| Compound | Space group | System | Functional | Remark | Result | experiment |
|---|---|---|---|---|---|---|
| chalcopyrite copper gallium selenide | - | (1 1 0) slab, t_film = 4.0 Å | PET-MAD-S 1.6+D3(BJ) (machine-learned potential) | - | surface energy γ 0.5 J m⁻² | - |
| hcp magnesium metal | P6_3/mmc | - | PBEsol | - | lattice parameter a 3.179 angstrom; c-axis lattice parameter 5.135 angstrom; calculated density 1.796 g/cc; average nearest-neighbor distance ⟨d_NN⟩ 3.156 angstrom; minimum nearest-neighbour distance 3.156 angstrom | a = 3.202 Å (hexagonal), density = 1.7 g/cm³ (hexagonal) |
| AlBCO | P3m1 | - | rev-vdW-DF2 | - | lattice parameter a 2.841 angstrom; c-axis lattice parameter 5.629 angstrom; calculated density 2.777 g/cc; average nearest-neighbor distance ⟨d_NN⟩ 1.711 angstrom; mean spacing of neighbouring layers 5.629 angstrom | - |
| CaReS6Sr2 | I4/m | - | PBEsol | doubtful: the average over energy may be far from the value at the Fermi level itself, and can even change the other way | D(E) averaged from about 0.4 eV below to about 0.4 eV above E_F 0.548 states/eV per atom | - |